Task: estimate the HSE06+D3(BJ) result for a sheet of Hf2ZrSnS8 [C2/m] (2 layers).
Answer: conduction band minimum below the vacuum level 5.41 eV

Task: estimate the DFT-r2SCAN result for the (010) surface of TbTaO4 [C2/c] (10.9 Å film) (remark: doubtful: the cell isn't fully relaxed).
Answer: conduction band minimum below the vacuum level 4.87 eV

Q: What does DFT (LDA) give for the (001) KZrF$_5$ surface [Immm] (9.1 Å thick layer)?
A: The conduction band minimum below the vacuum level is 3.84 eV.

Q: What does DFT (LDA) give for the (001) MgInBr$_3$ surface [Pnma] (22.7 Å thick layer)?
A: The conduction band minimum below the vacuum level is 4.07 eV.

Q: What does DFT-HSE06 give for the (101) LaTaO$_4$ surface [I4$_1$/a] (14.6 Å thick layer)?
A: The conduction band minimum below the vacuum level is 0.91 eV.

Task: estimate the HISS result for the (11-20) SrFeO$_6$I surface [P312] (7.8 Å thick layer) (remark: not the ground state).
Answer: conduction band minimum below the vacuum level 5.79 eV

Task: estimate the DFT-PBEsol result for a 2D form of In$_2$Ga$_6$Se$_7$S.
Answer: conduction band minimum below the vacuum level 3.96 eV

Q: What does DFT-PBEsol give for the (010) surface of InCu3O2 [Cmce] (11.0 Å film)?
A: The conduction band minimum below the vacuum level is 4.36 eV.

Q: What does r2SCAN+D3(BJ)-ATM give for the (010) CaYO$_2$Cl surface [C2/m] (7.9 Å thick layer)?
A: The conduction band minimum below the vacuum level is 1.24 eV.

Q: What does DFT-r2SCAN give for the (11-20) LiLuTe$_2$ surface [R-3m] (14.7 Å thick layer)?
A: The conduction band minimum below the vacuum level is 3.58 eV.

As measured, NaCl (Fm-3m) has an electron affinity of 0.5 eV (single crystal, from Ag vacuum threshold minus Ag contact barrier, internal photoemission threshold).
Q: What does MS2 give for the (001) NaCl surface (8.4 Å thick layer)?
A: The conduction band minimum below the vacuum level is 1.19 eV.

Q: What does DFT-PBEsol give for the (100) Ba$_2$Cu$_2$O$_3$ surface [C2/m] (19.4 Å thick layer)?
A: The conduction band minimum below the vacuum level is 1.73 eV.

Q: What does DFT (LDA) give for the (10-11) CaHfO$_3$ surface [R-3] (9.1 Å thick layer)?
A: The conduction band minimum below the vacuum level is 1.93 eV.

Task: estimate the DFT-PBEsol result for a (001) film of Sr2Sn (about 10 Å thick, with Ca for the outermost Sr).
Answer: conduction band minimum below the vacuum level 2.57 eV

Task: estimate the HSE06+D3(BJ) result for a 2D form of Mo$_5$S$_3$Se$_7$ [Cm] (2-layer stack) (remark: doubtful).
Answer: conduction band minimum below the vacuum level 4.06 eV

Q: What does SOGGA give for the (010) ScBi$_3$Se$_6$ surface [P2$_1$/m] (8.0 Å thick layer)?
A: The conduction band minimum below the vacuum level is 4.35 eV.